First-principles data

formula; symmetry; system; theory; remark; result
Au3AgIn(11-20) surface; P3m1; slab thickness = 4.6 Å; PBE+D3(BJ); doubtful; DOS within ~0.2 eV of E_F 0.278 states/eV per atom
AlCu(100) surface; C2/m; slab thickness = 8.6 Å; GGA-PBE; -; DOS within ~0.2 eV of E_F 0.301 states/eV per atom
ZrTiN; Cmmm; (010) surface, 15.4 Å film; LDA; -; DOS within ~0.2 eV of E_F 0.822 states/eV per atom
TiAu2; I4/mmm; -; GGA-PBEsol; -; "DOS within ~0.2 eV of E_F 0.620 states/eV per atom; mean Fermi speed 2.043 10⁵ m/s; near-E_F spin polarization 30.09 %; maximum spin magnetic moment on a single atom 0.223 μB"
R8 Sn; R-3; -; GGA-PBEsol; -; DOS within ~0.2 eV of E_F 0.215 states/eV per atom
TaSnS4; P2/m; sheet, 2 layers; optB88-vdW; -; DOS within ~0.2 eV of E_F 0.386 states/eV per atom
ZrWC(11-20) surface; P3m1; slab thickness = 4.7 Å; GGA-PBEsol; -; DOS within ~0.2 eV of E_F 0.619 states/eV per atom
BaSrPt2Sb6; Amm2; (110) surface, 8.0 Å film; GGA-PBE; doubtful; DOS within ~0.2 eV of E_F 0.486 states/eV per atom
Cu4Al3(11-20) surface; R-3m; slab thickness = 5.4 Å; r²SCAN; -; DOS within ~0.2 eV of E_F 0.394 states/eV per atom
HfNbC2(110) surface; P4/mmm; slab thickness = 6.9 Å; GGA-PBE; -; DOS within ~0.2 eV of E_F 0.269 states/eV per atom
B2 AuMg(110) surface; Pm-3m; slab thickness = 9.2 Å; optB86b-vdW; -; DOS within ~0.2 eV of E_F 0.349 states/eV per atom
TaSnTe4; P2/m; -; PBE+D3(BJ); -; DOS within ~0.2 eV of E_F 0.424 states/eV per atom
full-Heusler FeCo2In; -; -; LDA; doubtful; "DOS within ~0.2 eV of E_F 0.407 states/eV per atom; near-E_F spin polarization -0.42 %"
Pt3Hg; Pm-3m; -; optB88-vdW; -; "DOS within ~0.2 eV of E_F 1.012 states/eV per atom; mean Fermi speed 3.774 10⁵ m/s"
rock-salt indium nitride(001) surface; Fm-3m; slab thickness = 9.3 Å; LDA (VWN); -; DOS within ~0.2 eV of E_F 0.182 states/eV per atom
Ni2AlAs; Pmc21; (010) surface, 16.7 Å film; GGA-PBEsol; -; DOS within ~0.2 eV of E_F 0.442 states/eV per atom